DFT results

When TlCl (space group Fm-3m) is calculated with r²SCANh, the magnetic moment is 0.0 Bohr magnetons per atom. When KCuZrSe3 (space group No. 63) is calculated with DFT (r2SCAN), the magnetic moment is 0.0 Bohr magnetons per atom. We ran optB86b-vdW on TlGaCl4 (space group No. 88) and found that its magnetic moment is 0.0 Bohr magnetons per atom. When ThReOsP2 (space group No. 129) is calculated with DFT (r2SCAN), the magnetic moment is 0.0 Bohr magnetons per atom. When ZrRe3B4 (space group No. 176) is calculated with DFT-PBE, the magnetic moment is 0.0 Bohr magnetons per atom. We ran DFT (r2SCAN) on PmPd6Bi (space group P4/mmm) (remark: 4f moments left out) and found that its magnetic moment is 0.0 Bohr magnetons per atom. When BaCd2TlSb3 (space group No. 44) is calculated with r²SCAN+rVV10, the magnetic moment is 0.0 Bohr magnetons per atom. When LaFeAsN (space group No. 129) is calculated with DFT (r2SCAN), the magnetic moment is 0.0 Bohr magnetons per atom. We ran DFT-PBE on GdRhBe (space group No. 62) and found that its magnetic moment is 0.0 Bohr magnetons per atom. We ran DFT-PBE on HoRu3B2 (space group P6/mmm) (remark: 4f moments left out) and found that its magnetic moment is 0.0 Bohr magnetons per atom. When ThRhGe (space group No. 194) is calculated with DFT (r2SCAN), the magnetic moment is 0.0 Bohr magnetons per atom. When FrTlLu2Se4 (space group No. 187) is calculated with HSEsol, the magnetic moment is 0.0 Bohr magnetons per atom. When NiBe2B2 (space group No. 127) is calculated with DFT-PBE, the magnetic moment is 0.0 Bohr magnetons per atom. When Rb2Cr3S4 (space group No. 8) is calculated with r²SCAN+rVV10 (remark: the magnetic order is undecided), the magnetic moment is 0.0 Bohr magnetons per atom. When BiB2AsO6 (space group No. 1) is calculated with DFT (r2SCAN), the magnetic moment is 0.0 Bohr magnetons per atom. When Ba3CdN (space group No. 194) is calculated with DFT (r2SCAN), the magnetic moment is 0.0 Bohr magnetons per atom. When Cu2S (space group No. 129) is calculated with r²SCAN+rVV10, the magnetic moment is 0.0 Bohr magnetons per atom. When KNi2TeO6 (space group No. 40) is calculated with r²SCAN+rVV10, the magnetic moment is 0.0 Bohr magnetons per atom. When TiMoI2Cl4 (space group No. 5) is calculated with r²SCAN+U+rVV10, the magnetic moment is 0.0 Bohr magnetons per atom. We ran HSEsol on Cu2HgHfTe4 (space group No. 111) and found that its magnetic moment is 0.0 Bohr magnetons per atom. When ScHfBr4F2 (space group No. 2) is calculated with r²SCAN+rVV10, the magnetic moment is 0.0 Bohr magnetons per atom. When K2BaSrAs2 (space group No. 26) is calculated with r²SCAN+rVV10, the magnetic moment is 0.0 Bohr magnetons per atom. We ran r²SCAN+rVV10 on LiAg2Te (space group No. 63) and found that its magnetic moment is 0.0 Bohr magnetons per atom. When Be3BN3 (space group No. 161) is calculated with DFT (r2SCAN), the magnetic moment is 0.0 Bohr magnetons per atom.